## FeSi-type cobalt monosilicide, averaged over orientations, single crystal with fully diffuse surfaces
PBEsol + a Boltzmann size-effect model results
remark: not checked against measurements; its bulk resistivity comes from a calculation that missed its lab check; leaves out conduction by topological surface states
square-wire resistivity at 295 K (5 nm wide): 304 μΩ cm
square-wire resistivity at 295 K (10 nm wide): 194 μΩ cm
square-wire resistivity at 295 K (20 nm wide): 134 μΩ cm
square-wire resistivity at 295 K (50 nm wide): 93.5 μΩ cm

## amorphous TiO2 with 4.1 OH per nm², reaction Hf(NO3)4 → Hf(NO3)3* + NO3*, 1.46 nm² cell, gas at 10 Pa
transition-state theory on r²SCAN+rVV10 results
remark: this method missed its lab check on sticking probabilities; a lower path may exist; one patch of a glass that a learned potential made
log10 of the prefactor of the reaction from the adsorbed state in s⁻¹ (250 °C): 12.7
log10 of the rate constant of the reaction from the adsorbed state in s⁻¹ (250 °C): 5.5

## clean (010) face of orthorhombic NiSi (Pnma, shortest axis b), surface Si atom (bonded to 4 Ni and Si, and to Cl of the adsorbate; 0.1 Å above the adsorbate-free surface's top heavy atom) beside reacted WOCl4 (split into Cl3OW (on Ni and Si) and Cl (on Si)), coverage 0.89 per nm²
r²SCAN on r²SCAN+rVV10 geometries results
remark: the thin slab distorts; the surface is metastable, as it has a lower form; other products may be lower
Bader charge of Si (ground state): 0.92 e
Bader charge of Si (with the core hole, counting its charge): 0.16 e

## a-SiO2 with 4.1 surface OH sites per nm², band of the bend of OH bonded to Hf and Si (mixed with the Si-O stretch of O bonded to Hf and Si; the higher in wavenumber of 2 such; one mode per cell) at the reacting site before the step O-H* + (O)2HfCl2* → (O)3HfCl* + HCl (earlier: HfCl4 binds at O-H and loses Cl as HCl, then the grafted group loses Cl as HCl to another O-H), 1.5 nm² cell
r²SCAN+rVV10 results
remark: such values missed their lab check in r2SCAN+rVV10; one small patch, and a learned potential made the glass
harmonic wavenumber: 1031 cm-1

## non-crystalline InGaZnO4, O atom (bonded to 2 In and 1 Ga; to 1 In, 1 Ga and 1 Zn without the defect; 2.58 Å from the defect) at interstitial H (charge -1; as H on metal; nearest metals In at 1.9 Å, Ga at 2.0 Å, Zn at 2.6 Å, Ga at 3.1 Å and Zn at 3.4 Å)
HSE06 on r²SCAN geometries results
remark: such values missed their lab check; a learned potential made the glass; usually not the lowest form at this charge
quadrupole coupling C_Q of ¹⁷O: 5.10 MHz

## iodine abstraction from adsorbed Al(N(CH3)2)3I by the aluminum/scandium-terminated (111) face of Al3Sc to leave Al(N(CH3)2)3 and I on the surface
harmonic transition-state theory on RPBE//rev-vdW-DF2 results
log10 of the forward rate constant in s⁻¹ (200 °C): 13.0
log10 of the forward rate constant in s⁻¹ (300 °C): 13.1
log10 of the forward rate constant in s⁻¹ (400 °C): 13.1
log10 of the backward rate constant in s⁻¹ (300 °C, per site at unit coverages): 4.3

## cleavage of the Si–Ge bond by aqueous HF2⁻ in the Si(GeH3)(OH)2-GeH3 cluster model of SiGe, 3 further explicit waters, etchant at 1 mol/L, associative path
r²SCAN-D4/SMD//B3LYP-D4 results
remark: this method missed its lab check
Gibbs energy of the product complex relative to the separated reactants (25 °C): -95.6 kJ/mol

## silicon (Si) (space group Fd-3m, No. 227), carbon interstitial at the Lomer edge dislocation, Burgers vector 1/2⟨110⟩, line along ⟨110⟩, glide plane (001), core structure: 5/7 ring, one defect per 15.4 Å of line
HSE06 on r²SCAN geometries results
remark: not checked against measurements; the crystal between the cell's cores is strongly sheared
most stable charge state (at the core, Fermi level at mid-gap): 0.00 e
most stable charge state (in the bulk, Fermi level at mid-gap): 0.00 e
transition level above the bulk valence band (+1/0, in the bulk): 0.32 eV
transition level above the bulk valence band (0/-1, in the bulk): 1.02 eV

## near-interface Si dangling bond with three O back-bonds at SiO2/Si-strained Si0.75Ge0.25(001), 3.6 Å into the amorphous SiO2 from interface 2, total charge 0, reaction: Si-H + H2O → Si-OH + H2
DFT-r2SCAN results
remark: one path at one site in one model; not checked against measurements
energy of the initial state relative to the neutral passivated site alone and H2O in the gas: -0.29 eV
energy of the transition state relative to the neutral passivated site alone and H2O in the gas: 1.22 eV

## the gas-phase dissociative ionization e⁻ + ZnH(NHtBu) → ZnH + NHtBu⁺ (rearranged) + 2 e⁻
ωB97M-V//ωB97X-D3(BJ) results
remark: not checked against measurements
thermochemical threshold energy at 0 K: 8.28 eV

## bare (110) face of molybdenum, reaction [C4H9O3P]H* + HfCl4 → [C4H9O3P]HfCl3* + HCl at a full inhibitor layer of butylphosphonic acid (bound by BuPO3H2 → PC4H10O3* + ½ H2; 5.9 per nm²), less one molecule per cell,, 1.54 nm² cell
optB88-vdW//r²SCAN+rVV10 results
remark: not checked against measurements; the reference layer relaxed to a lower form
reaction energy (from the separated reactants to the separated products): 1.61 eV

## a-Si3N4 with 4.3 NH2/nm² and 4.3 NH/nm², MoCl5 adsorbed on a full inhibitor layer of acetic acid (bound by AcOH + NH2* → C2H3O2* + NH3; 4.3 per nm²), 1.16 nm² cell
transition-state theory on optB88-vdW//r²SCAN+rVV10 results
remark: not checked against measurements; one patch of a glass that a learned potential made; the slab has a lower form; with estimated vibrations
Arrhenius activation energy of molecular desorption (400 °C): 0.84 eV
log10 of the rate constant of molecular desorption in s⁻¹ (250 °C): 10.9
log10 of the rate constant of molecular desorption in s⁻¹ (400 °C): 12.7